compound & space group & case & theory & remark & E$_{surf}$ [J/m2] \\
\hline
tetragonal Fe$_4$Rh$_5$Zn & No. 123 & (110) facet, 8.4 Å film & HSEsol & doubtful: it includes the strain energy of another functional's geometry & 2.37 \\
orthorhombic Ni$_3$Al & No. 59 & (001) facet, 8.6 Å film & PET-MAD-S 1.6 (machine-learned potential) & - & 2.18 \\
Li2TlCl3 & Immm & (010) surface, 5.1 Å film & HSE06 hybrid DFT & - & 0.07 \\
tetragonal Ru$_3$Pt$_5$ & No. 123 & (110) facet, 3.8 Å film & DFT-LDA & doubtful: it includes the strain energy of another functional's geometry & 2.93 \\
tetragonal RbNaSe & No. 129 & (100) facet, 12.0 Å film & PBEsol+D3(BJ) & doubtful: it includes the strain energy of another functional's geometry & 0.54 \\
cubic MgRuCoSi & No. 216 & (110) facet, 10.3 Å film & r2SCAN meta-GGA & - & 1.90 \\
tetragonal RhPt$_2$ & No. 141 & (001) facet, 5.8 Å film & PET-MAD-S 1.6 (machine-learned potential) & - & 2.39 \\
tetragonal HfTiMoNi & No. 99 & (110) facet, 6.7 Å film & r2SCAN meta-GGA & - & 2.22 \\
cubic NpTe & No. 225 & (110) facet, 4.3 Å film & GGA-PBEsol & - & 0.91 \\
monoclinic Tl$_2$Te$_3$ & No. 15 & (010) facet, 12.9 Å film & MACE-MPA-0 (machine-learned potential) & - & 0.14 \\
monoclinic ScGa$_2$AlO$_6$ & No. 15 & (001) facet, 7.7 Å film & HISS & doubtful: it includes the strain energy of another functional's geometry & 1.57 \\
tetragonal AgCu$_4$Al$_2$ & No. 139 & (100) facet, 7.5 Å film & HSE06 hybrid DFT & doubtful: it includes the strain energy of another functional's geometry & 1.47 \\
tetragonal Ti$_4$Fe & No. 87 & (100) facet, 3.5 Å film & HSE06 hybrid DFT & doubtful: it includes the strain energy of another functional's geometry & 2.42 \\
rhombohedral MnFe$_4$ & No. 166 & (0001) facet, 4.0 Å film & SevenNet-l3i5 (machine-learned potential) & - & 1.65 \\
MgRuNiAl & F-43m & (110) surface, 8.4 Å film & optB86b-vdW & doubtful: it includes the strain energy of another functional's geometry & 2.05 \\
monoclinic V$_4$W$_5$ & No. 12 & (001) facet, 19.5 Å film & GGA-PBEsol & - & 3.93 \\
Ba4P2O & Cmce & (110) surface, 16.2 Å film & GGA-PBEsol & - & 0.56 \\
trigonal PdNiIn$_2$Bi & No. 156 & (11$\bar{2}$0) facet, 6.7 Å film & r²SCAN+rVV10 & doubtful: it includes the strain energy of another functional's geometry & 0.91 \\
tetragonal Cu$_2$MnSiS$_4$ & No. 121 & (100) facet, 13.2 Å film & WC & doubtful: it includes the strain energy of another functional's geometry & 1.06 \\
tetragonal CoPt$_3$ & No. 123 & (110) facet, 3.8 Å film & DFT-LDA & doubtful: it includes the strain energy of another functional's geometry & 2.88 \\
Mg3Au4Zn & P4/mmm & (110) surface, 9.2 Å film & r2SCAN meta-GGA & - & 0.88 \\
tetragonal HfTe$_4$ & No. 124 & (110) facet, 18.4 Å film & r²SCAN+rVV10 & - & 0.30 \\
tetragonal La$_5$Ag$_3$ & No. 123 & (110) facet, 13.3 Å film & r²SCAN+D3(BJ) & - & 0.97 \\
tetragonal Pb$_2$SeTe & No. 141 & (110) facet, 8.9 Å film & PET-MAD-S 1.6 (machine-learned potential) & - & 0.24 \\
tetragonal B$_5$N$_4$P & No. 82 & (100) facet, 12.1 Å film & r2SCAN meta-GGA & - & 3.64 \\
tetragonal LaAgO & No. 129 & (100) facet, 6.0 Å film & HISS+SOC & doubtful: it includes the strain energy of another functional's geometry & 0.82 \\
monoclinic Zr$_2$Ti$_2$N$_3$ & No. 12 & (001) facet, 5.1 Å film & r2SCAN meta-GGA & - & 2.15 \\
monoclinic Ga$_3$N$_2$P & No. 5 & (100) facet, 15.2 Å film & r2SCAN meta-GGA & - & 0.99 \\
rhombohedral La$_2$SbSe & No. 166 & (11$\bar{2}$0) facet, 6.6 Å film & r2SCAN meta-GGA & - & 0.98 \\
tetragonal SrCoSi & No. 129 & (100) facet, 3.9 Å film & mBEEF & doubtful: it includes the strain energy of another functional's geometry & 1.11 \\
tetragonal Pt$_8$In & No. 139 & (001) facet, 7.9 Å film & GGA-PBEsol & - & 2.04 \\
Ca4YSe5 & I4/mmm & (001) surface, 14.6 Å film & HISS & doubtful: it includes the strain energy of another functional's geometry & 0.41 \\